Computed values

Q: What does RPBE + transition-state theory with r2SCAN vibrations give for Ca-Si divacancy in CaSi2 [R-3m] (remark: the same calculation in r2SCAN missed its lab check on diffusion in compounds; the path runs obliquely to this direction)?
A: The log10 of the defect's own diffusion coefficient in cm²/s at 300 °C (in the basal plane) is -7.2.